TiSe₂ (Fm-3m), at 2 GPa; DFT (PBEsol) (remark: doubtful: it includes the strain energy of another functional's geometry); enthalpy difference with respect to the P42/nmc structure: 47.21 meV per atom